- Cr3MnSi4 [R3]: r²SCAN compression modulus 156 GPa
- RhS3V [P3m1]: r²SCAN+rVV10 cell volume per atom 16.2 Å^3/atom
- Fe6Al2C [I4/mmm]: r²SCAN maximum local magnetic moment 2.38 μB, spontaneous magnetization 1.53 T, abs(P(EF)) 51 %, magnetic energy difference ΔE = E_other − EFM (lowest-energy other order) 20 meV per magnetic atom
- BMnO5Y [P-1]: r²SCAN+U theoretical density 4.50 g/cm³, E_hull (compound itself excluded from the hull) 35 meV/atom